formula; method; E(triplet) − E(ground state) [eV]
hBN with C on B(-1,-2) B(-2,-1) N(-1,-2) N(-1,-3) at (+1, +1)% strain; ΔSCF with r2SCAN; 1.21